With DFT (r2SCAN), we obtain for the (20-21) surface of Zr3InC2 [P63/mmc] a specific surface energy of 1.98 J m-2.
Calculations on orthorhombic Zr2Ni2Cu [Immm] with DFT (r2SCAN) yield a density of 7.82 g cm⁻³, a decomposition energy ΔEd (compound minus competing phases) of 40 meV atom⁻¹, an atomization energy per atom of 5.27 eV atom⁻¹ and a total DOS at the Fermi energy of 0.75 per eV per atom.
Calculations on the (010) surface of KNiSbO4 [Cm] with r²SCAN+U yield a specific surface energy of 1.20 J m-2.
With r²SCAN with spin-orbit coupling, we obtain for SnGe [F-43m] an Eg (r2SCAN+SOC) of 0.00 eV.
Calculations on orthorhombic MoPt4 [Immm] with DFT (r2SCAN) yield a density of 19.13 g cm⁻³, a decomposition energy ΔEd (compound minus competing phases) of 35 meV atom⁻¹, an atomization energy per atom of 5.91 eV atom⁻¹ and a total DOS at the Fermi energy of 0.81 per eV per atom.
With r²SCAN+U with the gap of HSE06, with independent particles, we obtain for orthorhombic K3Ni2O4 [Cmcm] an imaginary part of the film's refractive index at 193 nm of 0.94 and a film n at 193 nm of 1.81.
Calculations on monoclinic Nd2GeO5 [P2_1/c] with hybrid DFT (HSE06) (remark: 4f levels left out) yield a computed smallest direct band-gap energy Eg,dir of 5.69 eV and a computed Eg^SOC of 5.68 eV.
With strained cells' stresses (r²SCAN+rVV10), we obtain for InTeS [P21/c] a P-wave modulus M as provided to AMSET of 59 GPa.
With DFT (r2SCAN), we obtain for a (210)-oriented surface of Heusler Co2MnGa a workfunction of 4.31 eV.
With hybrid DFT (HSE06), we obtain for tetragonal BaHo2PdO5 [P4/mbm] (remark: 4f levels left out) a computed band-gap energy of 3.86 eV.
Calculations on tetragonal Tm2CoIn8 [P4/mmm] with DFT (r2SCAN) yield a mean atomic volume of 22.4 Å3/atom.
Calculations on orthorhombic Zr4N [Cmce] with DFT (r2SCAN) yield an energy width of the hyperbolic regime of 0.00 eV, a C*ab of 2, a L* of 78, an a* (redness/greenness) of 1, a b* value of 2 and a smallest principal value of ħω_p of 2.32 eV.
Calculations on cubic RhAsS [P2_13] with hybrid DFT (HSE06) yield a hole Fermi surface complexity factor (HSE06) of 7.0, a smallest eigenvalue of the HSE06 hole effective mass tensor of 0.39 m_0, a largest eigenvalue of the HSE06 hole effective mass tensor of 0.39 m_0, a smallest HSE06 direct gap between the top two valence bands near the band edge of 0.12 eV, an assured hole complexity factor calculated with the HSE06 hybrid functional of 7.0 and an assured DOS mass md* for holes from HSE06 of 1.41 m_0.
Calculations on monoclinic La7Pt5 [C2/m] with phonons alone in r²SCAN, at 300 K yield an electron mean free path λ at 300 K (r2SCAN) of 2.5 nm.
Calculations on monoclinic Cr2TiTe4 [C2/m] with DFT (r2SCAN) yield a maximum local magnetic moment of 3.40 μ_B, a saturation magnetization of 0.52 T, a magnitude of the spin polarisation P at the Fermi energy of 100 % and an energy by which FM order is favored over the best competing order of 30 meV per magnetic atom.
With an independent-particle absorption spectrum (r²SCAN, shifted to HSE06's gap), we obtain for rhombohedral Mg3MoO6 [R3] (remark: by direct transitions alone, 0.17 eV above the indirect gap) an optical absorption edge taken at α = 1 μm⁻¹ of 4.02 eV.